Within Boltzmann equation in PET-OMat, on a structure that the potential relaxed and DFT didn't, SmThO₃F (space group No. 166) (temperature: 300) is found to have a mean LTC at 300 K (phonon Boltzmann equation, machine-learned force field) of 4.99 W/m-K, a largest eigenvalue of the κl tensor at 300 K (MLIP + BTE) of 5.94 W/m-K, a lattice contribution to the thermal conductivity at 300 K, minimized over direction (Boltzmann equation, ML interatomic potential) of 3.08 W/m-K, a highest-to-lowest directional ratio of lattice thermal conductivity κl at 300 K obtained by solving the BTE with a machine learning potential (MLP) of 1.93, a Tr(κL)/3 of the isotope-pure crystal at 300 K from the phonon Boltzmann equation with an ML interatomic potential of 5.06 W/m-K and an average phonon linewidth-to-frequency ratio at 300 K from the Boltzmann transport equation with a machine-learned interatomic potential of 2.9 %. Within Boltzmann equation in PET-OMAD, on a structure that the potential relaxed and DFT didn't, PdAu2O4 (space group P4/m) (temperature: 300) is found to have a mean LTC at 300 K (phonon Boltzmann equation, machine-learned force field) of 65.24 W/m-K, a largest eigenvalue of the κl tensor at 300 K (MLIP + BTE) of 141.44 W/m-K, a lattice contribution to the thermal conductivity at 300 K, minimized over direction (Boltzmann equation, ML interatomic potential) of 27.13 W/m-K, a highest-to-lowest directional ratio of lattice thermal conductivity κl at 300 K obtained by solving the BTE with a machine learning potential (MLP) of 5.21, a Tr(κL)/3 of the isotope-pure crystal at 300 K from the phonon Boltzmann equation with an ML interatomic potential of 66.89 W/m-K and an average phonon linewidth-to-frequency ratio at 300 K from the Boltzmann transport equation with a machine-learned interatomic potential of 0.4 %. 3R-LaCuO₂ (temperature: 300) was studied in Boltzmann equation in PET-MAD, on a structure that the potential relaxed and DFT didn't, where its mean LTC at 300 K (phonon Boltzmann equation, machine-learned force field) equals 14.39 W/m-K, its largest eigenvalue of the κl tensor at 300 K (MLIP + BTE) equals 15.78 W/m-K, its lattice contribution to the thermal conductivity at 300 K, minimized over direction (Boltzmann equation, ML interatomic potential) equals 13.7 W/m-K, its highest-to-lowest directional ratio of lattice thermal conductivity κl at 300 K obtained by solving the BTE with a machine learning potential (MLP) equals 1.15, its Tr(κL)/3 of the isotope-pure crystal at 300 K from the phonon Boltzmann equation with an ML interatomic potential equals 14.44 W/m-K and its average phonon linewidth-to-frequency ratio at 300 K from the Boltzmann transport equation with a machine-learned interatomic potential equals 2.6 %. Within Boltzmann equation in PET-MAD (on a structure that the potential relaxed and DFT didn't), La₄PoO₄Se (space group No. 123) (temperature: 300) is found to have a mean LTC at 300 K (phonon Boltzmann equation, machine-learned force field) of 7.70 W/m-K, a largest eigenvalue of the κl tensor at 300 K (MLIP + BTE) of 10.40 W/m-K, a lattice contribution to the thermal conductivity at 300 K, minimized over direction (Boltzmann equation, ML interatomic potential) of 2.20 W/m-K, a highest-to-lowest directional ratio of lattice thermal conductivity κl at 300 K obtained by solving the BTE with a machine learning potential (MLP) of 4.70, a Tr(κL)/3 of the isotope-pure crystal at 300 K from the phonon Boltzmann equation with an ML interatomic potential of 7.80 W/m-K and an average phonon linewidth-to-frequency ratio at 300 K from the Boltzmann transport equation with a machine-learned interatomic potential of 1.5 %. PtGeSe (space group Pca21) (temperature: 300) was studied in Boltzmann equation in PET-MAD, on a structure that the potential relaxed and DFT didn't, where its mean LTC at 300 K (phonon Boltzmann equation, machine-learned force field) equals 15.87 W/m-K, its largest eigenvalue of the κl tensor at 300 K (MLIP + BTE) equals 17.27 W/m-K, its lattice contribution to the thermal conductivity at 300 K, minimized over direction (Boltzmann equation, ML interatomic potential) equals 13.89 W/m-K, its highest-to-lowest directional ratio of lattice thermal conductivity κl at 300 K obtained by solving the BTE with a machine learning potential (MLP) equals 1.24, its Tr(κL)/3 of the isotope-pure crystal at 300 K from the phonon Boltzmann equation with an ML interatomic potential equals 16.34 W/m-K and its average phonon linewidth-to-frequency ratio at 300 K from the Boltzmann transport equation with a machine-learned interatomic potential equals 0.4 %. Rb2SnAs2 (space group Ibam) (temperature: 300) was studied in Boltzmann equation in PET-OMAD, on a structure that the potential relaxed and DFT didn't, where its mean LTC at 300 K (phonon Boltzmann equation, machine-learned force field) equals 0.60 W/m-K, its largest eigenvalue of the κl tensor at 300 K (MLIP + BTE) equals 0.93 W/m-K, its lattice contribution to the thermal conductivity at 300 K, minimized over direction (Boltzmann equation, ML interatomic potential) equals 0.43 W/m-K, its highest-to-lowest directional ratio of lattice thermal conductivity κl at 300 K obtained by solving the BTE with a machine learning potential (MLP) equals 2.17, its Tr(κL)/3 of the isotope-pure crystal at 300 K from the phonon Boltzmann equation with an ML interatomic potential equals 0.60 W/m-K and its average phonon linewidth-to-frequency ratio at 300 K from the Boltzmann transport equation with a machine-learned interatomic potential equals 5.3 %. SrZr(BO₃)₂ (space group No. 148) (temperature: 300) was studied in Boltzmann equation in PET-OMat, on a structure that the potential relaxed and DFT didn't, where its mean LTC at 300 K (phonon Boltzmann equation, machine-learned force field) equals 3.90 W/m-K, its largest eigenvalue of the κl tensor at 300 K (MLIP + BTE) equals 4.06 W/m-K, its lattice contribution to the thermal conductivity at 300 K, minimized over direction (Boltzmann equation, ML interatomic potential) equals 3.57 W/m-K, its highest-to-lowest directional ratio of lattice thermal conductivity κl at 300 K obtained by solving the BTE with a machine learning potential (MLP) equals 1.13, its Tr(κL)/3 of the isotope-pure crystal at 300 K from the phonon Boltzmann equation with an ML interatomic potential equals 3.94 W/m-K and its average phonon linewidth-to-frequency ratio at 300 K from the Boltzmann transport equation with a machine-learned interatomic potential equals 2.4 %. Within Boltzmann equation in PET-OMat, on a structure that the potential relaxed and DFT didn't, NaCo₂AuO₄ (space group No. 187) (temperature: 300) is found to have a mean LTC at 300 K (phonon Boltzmann equation, machine-learned force field) of 29.34 W/m-K, a largest eigenvalue of the κl tensor at 300 K (MLIP + BTE) of 41.33 W/m-K, a lattice contribution to the thermal conductivity at 300 K, minimized over direction (Boltzmann equation, ML interatomic potential) of 5.36 W/m-K, a highest-to-lowest directional ratio of lattice thermal conductivity κl at 300 K obtained by solving the BTE with a machine learning potential (MLP) of 7.71, a Tr(κL)/3 of the isotope-pure crystal at 300 K from the phonon Boltzmann equation with an ML interatomic potential of 29.36 W/m-K and an average phonon linewidth-to-frequency ratio at 300 K from the Boltzmann transport equation with a machine-learned interatomic potential of 0.7 %. SrPtF₆ (space group No. 148) (temperature: 300) was studied in Boltzmann equation in PET-MAD, on a structure that the potential relaxed and DFT didn't, where its mean LTC at 300 K (phonon Boltzmann equation, machine-learned force field) equals 1.92 W/m-K, its largest eigenvalue of the κl tensor at 300 K (MLIP + BTE) equals 2.46 W/m-K, its lattice contribution to the thermal conductivity at 300 K, minimized over direction (Boltzmann equation, ML interatomic potential) equals 1.64 W/m-K, its highest-to-lowest directional ratio of lattice thermal conductivity κl at 300 K obtained by solving the BTE with a machine learning potential (MLP) equals 1.50, its Tr(κL)/3 of the isotope-pure crystal at 300 K from the phonon Boltzmann equation with an ML interatomic potential equals 1.92 W/m-K and its average phonon linewidth-to-frequency ratio at 300 K from the Boltzmann transport equation with a machine-learned interatomic potential equals 3.3 %. Bi₂GeO₅ (space group No. 36) (temperature: 300) was studied in Boltzmann equation in PET-MAD, on a structure that the potential relaxed and DFT didn't, where its mean LTC at 300 K (phonon Boltzmann equation, machine-learned force field) equals 1.45 W/m-K, its largest eigenvalue of the κl tensor at 300 K (MLIP + BTE) equals 1.89 W/m-K, its lattice contribution to the thermal conductivity at 300 K, minimized over direction (Boltzmann equation, ML interatomic potential) equals 1.08 W/m-K, its highest-to-lowest directional ratio of lattice thermal conductivity κl at 300 K obtained by solving the BTE with a machine learning potential (MLP) equals 1.74, its Tr(κL)/3 of the isotope-pure crystal at 300 K from the phonon Boltzmann equation with an ML interatomic potential equals 1.46 W/m-K and its average phonon linewidth-to-frequency ratio at 300 K from the Boltzmann transport equation with a machine-learned interatomic potential equals 4.8 %. Within Boltzmann equation in PET-OMat, on a structure that the potential relaxed and DFT didn't, K₂Ni₃Te₄ (space group No. 70) (temperature: 300) is found to have a mean LTC at 300 K (phonon Boltzmann equation, machine-learned force field) of 0.52 W/m-K, a largest eigenvalue of the κl tensor at 300 K (MLIP + BTE) of 0.67 W/m-K, a lattice contribution to the thermal conductivity at 300 K, minimized over direction (Boltzmann equation, ML interatomic potential) of 0.25 W/m-K, a highest-to-lowest directional ratio of lattice thermal conductivity κl at 300 K obtained by solving the BTE with a machine learning potential (MLP) of 2.72, a Tr(κL)/3 of the isotope-pure crystal at 300 K from the phonon Boltzmann equation with an ML interatomic potential of 0.53 W/m-K and an average phonon linewidth-to-frequency ratio at 300 K from the Boltzmann transport equation with a machine-learned interatomic potential of 4.8 %. Within Boltzmann equation in PET-MAD, on a structure that the potential relaxed and DFT didn't, CsZnGaSe₃ (space group No. 38) (temperature: 300) is found to have a mean LTC at 300 K (phonon Boltzmann equation, machine-learned force field) of 0.62 W/m-K, a largest eigenvalue of the κl tensor at 300 K (MLIP + BTE) of 0.84 W/m-K, a lattice contribution to the thermal conductivity at 300 K, minimized over direction (Boltzmann equation, ML interatomic potential) of 0.18 W/m-K, a highest-to-lowest directional ratio of lattice thermal conductivity κl at 300 K obtained by solving the BTE with a machine learning potential (MLP) of 4.66, a Tr(κL)/3 of the isotope-pure crystal at 300 K from the phonon Boltzmann equation with an ML interatomic potential of 0.63 W/m-K and an average phonon linewidth-to-frequency ratio at 300 K from the Boltzmann transport equation with a machine-learned interatomic potential of 3.2 %. Within Boltzmann equation in PET-OMAD, on a structure that the potential relaxed and DFT didn't, Cs2HfAs2 (space group Ibam) (temperature: 300) is found to have a mean LTC at 300 K (phonon Boltzmann equation, machine-learned force field) of 0.61 W/m-K, a largest eigenvalue of the κl tensor at 300 K (MLIP + BTE) of 1.14 W/m-K, a lattice contribution to the thermal conductivity at 300 K, minimized over direction (Boltzmann equation, ML interatomic potential) of 0.25 W/m-K, a highest-to-lowest directional ratio of lattice thermal conductivity κl at 300 K obtained by solving the BTE with a machine learning potential (MLP) of 4.61, a Tr(κL)/3 of the isotope-pure crystal at 300 K from the phonon Boltzmann equation with an ML interatomic potential of 0.61 W/m-K and an average phonon linewidth-to-frequency ratio at 300 K from the Boltzmann transport equation with a machine-learned interatomic potential of 4.0 %. Rb₂TeSe₂ (space group No. 36) (temperature: 300) was studied in Boltzmann equation in PET-MAD, on a structure that the potential relaxed and DFT didn't, where its mean LTC at 300 K (phonon Boltzmann equation, machine-learned force field) equals 0.54 W/m-K, its largest eigenvalue of the κl tensor at 300 K (MLIP + BTE) equals 0.64 W/m-K, its lattice contribution to the thermal conductivity at 300 K, minimized over direction (Boltzmann equation, ML interatomic potential) equals 0.42 W/m-K, its highest-to-lowest directional ratio of lattice thermal conductivity κl at 300 K obtained by solving the BTE with a machine learning potential (MLP) equals 1.54, its Tr(κL)/3 of the isotope-pure crystal at 300 K from the phonon Boltzmann equation with an ML interatomic potential equals 0.55 W/m-K and its average phonon linewidth-to-frequency ratio at 300 K from the Boltzmann transport equation with a machine-learned interatomic potential equals 4.3 %. SrCeN2 (space group R-3m) (temperature: 300) was studied in Boltzmann equation in PET-OMat, on a structure that the potential relaxed and DFT didn't, where its mean LTC at 300 K (phonon Boltzmann equation, machine-learned force field) equals 5.45 W/m-K, its largest eigenvalue of the κl tensor at 300 K (MLIP + BTE) equals 6.02 W/m-K, its lattice contribution to the thermal conductivity at 300 K, minimized over direction (Boltzmann equation, ML interatomic potential) equals 4.32 W/m-K, its highest-to-lowest directional ratio of lattice thermal conductivity κl at 300 K obtained by solving the BTE with a machine learning potential (MLP) equals 1.40, its Tr(κL)/3 of the isotope-pure crystal at 300 K from the phonon Boltzmann equation with an ML interatomic potential equals 5.46 W/m-K and its average phonon linewidth-to-frequency ratio at 300 K from the Boltzmann transport equation with a machine-learned interatomic potential equals 3.9 %. K₄ZnBi₂ (space group No. 166) (temperature: 300) was studied in Boltzmann equation in PET-MAD, on a structure that the potential relaxed and DFT didn't, where its mean LTC at 300 K (phonon Boltzmann equation, machine-learned force field) equals 0.69 W/m-K, its largest eigenvalue of the κl tensor at 300 K (MLIP + BTE) equals 0.70 W/m-K, its lattice contribution to the thermal conductivity at 300 K, minimized over direction (Boltzmann equation, ML interatomic potential) equals 0.68 W/m-K, its highest-to-lowest directional ratio of lattice thermal conductivity κl at 300 K obtained by solving the BTE with a machine learning potential (MLP) equals 1.02, its Tr(κL)/3 of the isotope-pure crystal at 300 K from the phonon Boltzmann equation with an ML interatomic potential equals 0.69 W/m-K and its average phonon linewidth-to-frequency ratio at 300 K from the Boltzmann transport equation with a machine-learned interatomic potential equals 5.1 %.